Calculated properties

When BaCoTeO6 (P312) is calculated with r²SCAN+U+rVV10, the largest atomic moment is 0.95 μB, the magnetisation is 0.00 T and the lead of parallel spins over the best other order is -1 meV per magnetic atom.

When HoMn₂Al₂C (No. 123) is calculated with DFT (r2SCAN) (remark: 4f moments left out), the largest atomic moment is 1.45 μB, the magnetisation is 0.00 T, the size of the spin polarisation at Fermi level is 0.00 % and the lead of parallel spins over the best other order is -12 meV per magnetic atom.

When GdCu₂ (No. 74) is calculated with DFT (r2SCAN), the largest atomic moment is 7.12 μB, the magnetisation is 0.00 T, the size of the spin polarisation at Fermi level is 0.00 % and the lead of parallel spins over the best other order is -7 meV per magnetic atom.

When LiGdTe₂ (No. 166) is calculated with DFT (r2SCAN), the largest atomic moment is 7.03 μB, the magnetisation is 0.00 T and the lead of parallel spins over the best other order is -1 meV per magnetic atom.

When Ca₃Cr₂O₇ (No. 36) is calculated with r²SCAN+U, the largest atomic moment is 1.62 μB, the magnetisation is 0.00 T and the lead of parallel spins over the best other order is -24 meV per magnetic atom.

When CaCu₇O₁₂ (No. 204) is calculated with DFT (r2SCAN), the largest atomic moment is 0.56 μB, the magnetisation is 0.00 T, the size of the spin polarisation at Fermi level is 0.00 % and the lead of parallel spins over the best other order is -30 meV per magnetic atom.

We ran DFT (PBEsol) on Sc₂Zr₃N₄ (No. 164) (remark: the magnetic order is undecided) and found that its largest atomic moment is 0.05 μB, its magnetisation is 0.04 T and its size of the spin polarisation at Fermi level is 32 %.

We ran DFT (r2SCAN) on CoZn₃ (No. 139) and found that its largest atomic moment is 1.28 μB, its magnetisation is 0.24 T and its size of the spin polarisation at Fermi level is 53 %.

We ran DFT (r2SCAN) on LiSm₂FeO₆ (No. 14) (remark: 4f moments left out) and found that its largest atomic moment is 2.37 μB, its magnetisation is 0.00 T and its lead of parallel spins over the best other order is -6 meV per magnetic atom.

We ran DFT (r2SCAN) on Y₂CuAl₃ (No. 8) and found that its largest atomic moment is 0.10 μB, its magnetisation is 0.05 T, its size of the spin polarisation at Fermi level is 35 % and its lead of parallel spins over the best other order is 6 meV per magnetic atom.

We ran r²SCAN+U on Ag₃FeV₂O₈ (No. 15) and found that its largest atomic moment is 4.00 μB, its magnetisation is 0.00 T and its lead of parallel spins over the best other order is -3 meV per magnetic atom.

When Gd₆TeO₁₂ (No. 148) is calculated with DFT (r2SCAN), the largest atomic moment is 6.83 μB, the magnetisation is 0.00 T and the lead of parallel spins over the best other order is -5 meV per magnetic atom.

When Sc₃Ag₄ (No. 139) is calculated with DFT (r2SCAN), the largest atomic moment is 0.35 μB, the magnetisation is 0.00 T, the size of the spin polarisation at Fermi level is 0.00 % and the lead of parallel spins over the best other order is -6 meV per magnetic atom.

When Bi6RuO12 (R-3) is calculated with DFT (r2SCAN) (remark: the magnetic order is undecided), the largest atomic moment is 1.12 μB, the magnetisation is 0.08 T, the size of the spin polarisation at Fermi level is 100 % and the lead of parallel spins over the best other order is -6 meV per magnetic atom.

When rutile-type iron(II) fluoride is calculated with hybrid DFT (HSE06), the largest atomic moment is 3.46 μB, the magnetisation is 0.00 T and the lead of parallel spins over the best other order is -20 meV per magnetic atom. As measured, it has an ordered moment of 4 μB (for Fe, 23 K). As measured, FeF2 (amorphous) has a saturation moment per atom of 1.3 μB (film, approximate; saturated at high field, below 21 K, magnetization).

We ran r²SCAN+rVV10 on MgMnGa4Se8 (P-4) and found that its largest atomic moment is 4.28 μB, its magnetisation is 0.00 T and its lead of parallel spins over the best other order is -6 meV per magnetic atom.